Calculated properties

CsInSe2Zn in #67 / r2SCAN+SOC / formation energy per atom: -0.8 eV per atom
NiO2Sr in #63 / r²SCAN / formation energy per atom: -1.9 eV per atom
Pb5S2Se4Sn in #12 / PET-MAD-S 1.6 (machine-learned potential) / formation energy per atom: -0.6 eV per atom
ordered ZrGa0.75Al0.25 in #25 / r²SCAN / formation energy per atom: -0.7 eV per atom
InLaSr2Te4 in #10 / LDA (remark: doubtful: it includes the strain energy of another functional's geometry) / formation energy per atom: -1.3 eV per atom
SbSn3 in #122 / AM05 / formation energy per atom: 0.0 eV per atom
ordered MgSn0.5Ge0.5O3 in #12 / PBEsol / formation energy per atom: -2.1 eV per atom
Ge3Hf3NiPt2 in #156 / r²SCAN / formation energy per atom: -1.0 eV per atom
ordered Ca2AsCl0.5I0.5 in #166 / PET-OMat-S+D3(BJ) (machine-learned potential) / formation energy per atom: -1.7 eV per atom
OTa in #129 / OFR2 / formation energy per atom: -1.8 eV per atom
AgBaP in #194 / r²SCAN / formation energy per atom: -0.9 eV per atom
AuNi2PdSn2 in #129 / r²SCAN / formation energy per atom: -0.2 eV per atom
HfS8TiVZr in #10 / LDA (remark: doubtful: it includes the strain energy of another functional's geometry) / formation energy per atom: -1.4 eV per atom
InGa4P2As3 in Imm2 / PET-MAD-S 1.6 (machine-learned potential) / formation energy per atom: -0.4 eV per atom
TlYZn2 in #63 / PBEsol / formation energy per atom: -0.3 eV per atom
Co5Ni3Pd2 in #38 / OFR2 (remark: doubtful: it includes the strain energy of another functional's geometry) / formation energy per atom: 0.1 eV per atom